DFT results

Crystal	Space group	Case	expt.	Method	Result
hexagonal Ti2Ga	P63/mmc	-	a = 4.51 Å (NiAs type)	DFT-PBEsol	theoretical density 5.880 g/cm^3; nearest-neighbor distance averaged over all atoms 2.621 Å; a 4.474 Å; c-axis length 5.390 Å; mean interatomic distance between gallium and its 11 nearest neighbouring atoms 2.784 Å
4H-ZnSe	P63mc	-	ZnSe (phase not stated): density 5.28 g/cm³ (4 K)	DFT-PBEsol	theoretical density 5.348 g/cm^3; nearest-neighbor distance averaged over all atoms 2.440 Å; a 3.983 Å; c-axis length 13.05 Å; mean interatomic distance between selenium and its 4 nearest neighbouring atoms 2.442 Å
cubic BaTaO3	Pm-3m	-	-	DFT-PBEsol	theoretical density 8.969 g/cm^3; nearest-neighbor distance averaged over all atoms 2.208 Å; a 4.078 Å; mean interatomic distance between tantalum and its 6 nearest neighbouring atoms 2.039 Å
tetragonal CsSnBr2Cl	P4/mmm	-	-	DFT (r2SCAN)	theoretical density 3.897 g/cm^3; nearest-neighbor distance averaged over all atoms 3.089 Å; a 5.857 Å; c-axis length 5.551 Å; mean interatomic distance between chlorine and its 2 nearest neighbouring atoms 2.775 Å
rhombohedral SnCdSeS	R-3m	2 + 2 superlattice	-	DFT-PBEsol	theoretical density 6.150 g/cm^3; nearest-neighbor distance averaged over all atoms 2.809 Å; a 4.051 Å; c-axis length 38.99 Å; mean interatomic distance between sulfur and its 6 nearest neighbouring atoms 2.812 Å; mean interatomic distance between selenium and its 6 nearest neighbouring atoms 2.888 Å
MgCdHg4Se6	C2	1 + 1 superlattice	-	DFT-PBEsol	theoretical density 7.862 g/cm^3; nearest-neighbor distance averaged over all atoms 2.548 Å; a 7.214 Å; b 4.239 Å; c-axis length 19.58 Å; conventional unit cell angle β 94.60 degrees
tetragonal ordered Ba0.5Sr0.5Al4	P4/mmm	1 + 1 superlattice	-	DFT-PBEsol	theoretical density 3.267 g/cm^3; nearest-neighbor distance averaged over all atoms 2.811 Å; a 4.466 Å; c-axis length 11.23 Å; mean interatomic distance between barium and its 16 nearest neighbouring atoms 3.518 Å; mean interatomic distance between strontium and its 16 nearest neighbouring atoms 3.492 Å
orthorhombic TiMo2RuCN	Pmm2	2 + 2 superlattice	-	DFT (r2SCAN)	theoretical density 8.537 g/cm^3; nearest-neighbor distance averaged over all atoms 2.064 Å; a 4.233 Å; b 4.245 Å; c-axis length 7.941 Å; mean interatomic distance between nitrogen and its 6 nearest neighbouring atoms 2.111 Å
ZrSnSe2S2	Cmm2	2 + 2 superlattice	-	DFT-PBEsol	theoretical density 4.857 g/cm^3; nearest-neighbor distance averaged over all atoms 2.545 Å; a 8.711 Å; b 8.837 Å; c-axis length 7.674 Å; mean interatomic distance between sulfur and its 3 nearest neighbouring atoms 2.559 Å
monoclinic KTlPb2I6	C2/m	2 + 2 superlattice	-	DFT (r2SCAN)	theoretical density 5.534 g/cm^3; nearest-neighbor distance averaged over all atoms 3.288 Å; a 15.32 Å; b 4.669 Å; c-axis length 23.82 Å; conventional unit cell angle β 90.09 degrees
monoclinic Ag2Cu2NiPdSn2	Pm	3 + 3 superlattice	-	DFT-PBEsol	theoretical density 10.10 g/cm^3; nearest-neighbor distance averaged over all atoms 2.689 Å; a 5.516 Å; b 4.463 Å; c-axis length 14.95 Å; conventional unit cell angle β 91.32 degrees
trigonal VGeSe4	P-3m1	1 + 1 superlattice	-	PBE+D3(BJ)	theoretical density 5.911 g/cm^3; nearest-neighbor distance averaged over all atoms 2.526 Å; a 3.502 Å; c-axis length 11.62 Å; mean interatomic distance between vanadium and its 6 nearest neighbouring atoms 2.516 Å; mean interatomic distance between germanium and its 6 nearest neighbouring atoms 2.537 Å